Calculated properties

Formula; Space group; System; Theory; Computed band gap [eV]
Ir2NaP2; I4/mmm; -; DFT-r2SCAN; 0.0
PaHSe2; R3m; -; r2SCAN+rVV10; 1.4
Mn(AsF6)2; P-1; -; r2SCAN+U+rVV10; 4.2
GaN0.967P0.033; P63mc; random alloy; DFT-HSE06; 2.9
VPtTe5; Cmcm; -; r2SCAN+rVV10; 0.0
Sn0.242Ti0.758Se2; P-3m1; random alloy; DFT-HSE06; 0.5
GaTa3C2; P63/mmc; -; DFT-r2SCAN; 0.0
Bi4Hg3Sb2; P-1; -; r2SCAN+rVV10; 0.0